compound; case; theory; remark; conduction band minimum at Γ relative to the top vacuum level [eV]; wavefunction weight on layer 1 from the bottom at the conduction band edge E_c [%]; wavefunction weight on layer 2 from the bottom at the conduction band edge E_c [%]; wavefunction weight on layer 3 from the bottom at the conduction band edge E_c [%]; wavefunction weight on layer 4 from the bottom at the conduction band edge E_c [%]; wavefunction weight on layer 5 from the bottom at the conduction band edge E_c [%]
5-layer stack of InSe in AbbA BccB AbbA BccB CaaC stacking; sites lettered from the bottom, anions in capitals; rev-vdW-DF2 with spin-orbit coupling; not checked against measurements; -5.062; 18; 22; 22; 21; 19